When Ba2B4Se13 [P2_1/c] is calculated with r2SCAN meta-GGA, the B–Se nearest-neighbor distance is 2.04 Å and the Ba–Se nearest-neighbor distance is 3.37 Å.
We ran r2SCAN meta-GGA on Ca2PdCu4As3 [P-4m2] and found that its Cu–As nearest-neighbor distance is 2.33 Å, its Pd–Cu nearest-neighbor distance is 2.49 Å and its Ca–As nearest-neighbor distance is 3.12 Å.
We ran r2SCAN meta-GGA on CaAgF4 [I41/a] and found that its Ag–F nearest-neighbor distance is 2.09 Å and its Ca–F nearest-neighbor distance is 2.30 Å.
When CsNiPaTe3 [P2_1/m] is calculated with r²SCAN+rVV10, the Ni–Te nearest-neighbor distance is 2.52 Å, the Pa–Te nearest-neighbor distance is 2.93 Å and the Cs–Te nearest-neighbor distance is 3.75 Å.
We ran r2SCAN meta-GGA on BaAg2GaO4 [I222] and found that its Ga–O nearest-neighbor distance is 1.87 Å, its Ag–O nearest-neighbor distance is 2.15 Å and its Ba–O nearest-neighbor distance is 2.80 Å.
We ran r2SCAN meta-GGA on Cu3Al [I4/mmm] and found that its Cu–Al nearest-neighbor distance is 2.56 Å and its Cu–Cu nearest-neighbor distance is 2.56 Å.
We ran r²SCAN+rVV10 on CsRbTeSe [P3m1] and found that its Te–Se nearest-neighbor distance is 2.61 Å, its Rb–Se nearest-neighbor distance is 3.49 Å and its Cs–Se nearest-neighbor distance is 3.70 Å.
We ran r2SCAN meta-GGA on Sr2CaZn2 [P4/mbm] and found that its Zn–Zn nearest-neighbor distance is 2.62 Å, its Ca–Zn nearest-neighbor distance is 3.35 Å and its Sr–Zn nearest-neighbor distance is 3.43 Å.
When Sr2Au2Bi3 [C2/m] is calculated with r²SCAN+rVV10, the Au–Bi nearest-neighbor distance is 2.97 Å and the Sr–Au nearest-neighbor distance is 3.26 Å.
We ran r²SCAN+rVV10 on Au2SeCl6 [C2/c] and found that its Se–Cl nearest-neighbor distance is 2.18 Å and its Au–Cl nearest-neighbor distance is 2.32 Å.
We ran r2SCAN meta-GGA on Sc2RhAg [P4/mmm] and found that its Sc–Rh nearest-neighbor distance is 2.79 Å and its Sc–Ag nearest-neighbor distance is 2.96 Å.
We ran r²SCAN+U+rVV10 on Cs4FeO3 [P-1] and found that its Fe–O nearest-neighbor distance is 1.87 Å and its Cs–O nearest-neighbor distance is 2.86 Å.
We ran r²SCAN+rVV10 on Hg2TaF6 [Cmmm] and found that its Ta–F nearest-neighbor distance is 1.90 Å and its Hg–Hg nearest-neighbor distance is 2.72 Å.
We ran r²SCAN+rVV10 on InPS4 [C2221] and found that its P–S nearest-neighbor distance is 2.04 Å and its In–S nearest-neighbor distance is 2.46 Å.
We ran r2SCAN meta-GGA on ScMgPdAl [F-43m] and found that its Mg–Al nearest-neighbor distance is 2.81 Å, its Sc–Mg nearest-neighbor distance is 2.81 Å and its Sc–Pd nearest-neighbor distance is 2.81 Å.
We ran r²SCAN+rVV10 on IrS2 [P-1] and found that its Ir–S nearest-neighbor distance is 2.32 Å.
We ran r2SCAN meta-GGA on Sr6MgAg [I4/mmm] and found that its Sr–Ag nearest-neighbor distance is 3.52 Å, its Sr–Mg nearest-neighbor distance is 3.52 Å and its Sr–Sr nearest-neighbor distance is 3.95 Å.
We ran r2SCAN meta-GGA on CaGa [Pnma] and found that its Ga–Ga nearest-neighbor distance is 2.58 Å and its Ca–Ga nearest-neighbor distance is 3.14 Å.
When C4H16Br6N2Sn [Pnnm] is calculated with r²SCAN+rVV10, the N–H nearest-neighbor distance is 1.03 Å, the H–C nearest-neighbor distance is 1.08 Å and the Sn–Br nearest-neighbor distance is 2.62 Å.
We ran r2SCAN meta-GGA on Rh14CuZn [P4/mmm] and found that its Rh–Rh nearest-neighbor distance is 2.67 Å, its Rh–Cu nearest-neighbor distance is 2.68 Å and its Rh–Zn nearest-neighbor distance is 2.68 Å.
We ran r²SCAN+rVV10 on Nb7Te12 [C2/m] and found that its Nb–Te nearest-neighbor distance is 2.78 Å.
We ran r²SCAN+rVV10 on Ag(NH3)Br [P2_1/m] and found that its N–H nearest-neighbor distance is 1.02 Å, its Ag–N nearest-neighbor distance is 2.19 Å and its Ag–Br nearest-neighbor distance is 2.55 Å.
We ran r2SCAN meta-GGA on Cu4CrTe4 [I-42m] and found that its Cu–Te nearest-neighbor distance is 2.54 Å and its Cr–Te nearest-neighbor distance is 2.67 Å.
We ran r²SCAN+rVV10 on NaBr7 [P-1] and found that its Br–Br nearest-neighbor distance is 2.42 Å and its Na–Br nearest-neighbor distance is 2.87 Å.